Computed values

orthorhombic Sn(SCN)F(010) surface (Pnma), outermost layer Sn(SCN)F, subsurface Sn(SCN)F, from the bulk band edges by HSE06 => valence band maximum below the vacuum level 6.00 eV
BaSr4Au2O8 (I4/mmm), Ba on Au's site by r2SCAN with HSE06 band edges (remark: further charges may be stable) => number of unpaired electrons (q = 0) 1, number of unpaired electrons (q = -1) 0.00
VFe4AlSi2 (R-3m), (0001) surface, ending in Fe over Si, from the bulk band edges by HSE06 => valence band maximum below the vacuum level 3.93 eV
orthorhombic CsSeCN(001) surface (Pnma), outermost layer Se, subsurface Cs, from the bulk band edges by HSE06 => valence band maximum below the vacuum level 5.76 eV
tetragonal Sr2TeF2 (I4/mmm), H interstitial (H(i)) by DD-RSH-CAM => (+/−) thermodynamic transition level above the valence band edge 1.82 eV, (+/−) thermodynamic transition level below the conduction band edge 2.07 eV
monoclinic ordered InTe0.75Se0.25(121) surface (P2/c), outermost layer In4Te3Se, subsurface In4Te3Se by r2SCAN+rVV10 => outward shift δz of outer Se atoms with respect to mid-slab -0.04 Å
tetragonal PuPd2Si2(103) surface (I4/mmm), outermost layer Pd, subsurface Si by r2SCAN => workfunction 4.00 eV
RbTi2Br9 (P2/c), Rb vacancy, in equilibrium with the phases into which the crystal would decompose by r2SCAN+rVV10 with HSE06 band edges (remark: further charges may be stable) => ΔHf (EF = E_VBM + Eg/2) 1.03 eV
AgIr(SO4)2 (C2/m), N on O's site, site 8j at 0.02 0.26 0.29, in the growth that favours it most by r2SCAN with HSE06 band edges => ΔEf(q = +1) with the Fermi energy at the VBM 2.12 eV, ΔEf(q = 0) with the Fermi energy at the VBM 2.63 eV, ΔEf(q = -1) with the Fermi energy at the VBM 4.46 eV
α-HfMo2O8, O vacancy defect (Vac(O)), site 12i at 0.16 0.5 0.13, in the growth that favours it most by r2SCAN+rVV10 with HSE06 band edges (remark: further charges may be stable) => ΔEf(q = +2) with the Fermi energy at the VBM -4.12 eV, ΔEf(q = +1) with the Fermi energy at the VBM -0.96 eV
bixbyite In2O3 (Ia-3), defect pair of Ge replacing In and Mg replacing In (Ge(In)–Mg(In)) by HSE06 => (+/0) thermodynamic transition level above the valence band edge 0.54 eV, (+/0) thermodynamic transition level below the conduction band edge 2.06 eV
hexagonal ZrPt3Al2(10-10) surface (P6_3/mmc), outermost layer PtAl, subsurface ZrPt by r2SCAN => outward shift δz of outer Pt atoms with respect to mid-slab -0.18 Å, outward shift δz of outer Al atoms with respect to mid-slab -0.09 Å
AlAs, interstitial P diffusion, zinc-blende, q=+1 by r2SCAN => migration energy barrier for 3D percolation 0.68 eV
Sr(InxY1−x)2O4 (x = 0.375) (Pnma), random solid solution by r2SCAN => formation enthalpy -3.09 eV atom⁻¹
rhombohedral ordered Ga0.5Al0.5Sb (R3m), Mg replacing Al (Mg(Al)), in the growth that favours it most by r2SCAN+rVV10 with HSE06 band edges => ΔHf (EF = E_VBM + Eg/2) 0.40 eV
monoclinic Hf2S3 (Cc) by r2SCAN => minimum Hf–S interatomic distance 2.46 Å